- Co6NiPd (Pmm2): EAM (force field) volume 11.6 Å^3/atom